DFT results

[PBE] Zr2Mo2Si3Ge (Pm): calculated density = 6.486 g cm⁻³, average distance from each atom to its closest neighbor = 2.597 Å, lattice parameter along the a axis = 5.469 Å, cell length b = 3.159 Å, unit-cell edge length c = 7.871 Å, β (conventional cell) = 90.10 deg
[PBEsol] GaB4N3As2 (R3m): calculated density = 5.017 g cm⁻³, average distance from each atom to its closest neighbor = 1.686 Å, lattice parameter along the a axis = 3.049 Å, unit-cell edge length c = 37.59 Å, mean distance between the As site and its first-shell neighbors = 1.969 Å
[PBE] V2TiMoO8 (Cmmm): calculated density = 4.893 g cm⁻³, average distance from each atom to its closest neighbor = 1.958 Å, lattice parameter along the a axis = 6.562 Å, cell length b = 6.612 Å, unit-cell edge length c = 5.847 Å, mean bond length between the Ti site and its 6 nearest neighbours = 1.980 Å
[PBEsol] NiFe (Pm-3m): calculated density = 8.599 g cm⁻³, average distance from each atom to its closest neighbor = 2.431 Å, lattice parameter along the a axis = 2.807 Å, mean bond length between the Fe site and its 8 nearest neighbours = 2.431 Å [measured: NiFe (tetrataenite, P4/mmm): density = 8.275 g/cm³ (calculated from cell)]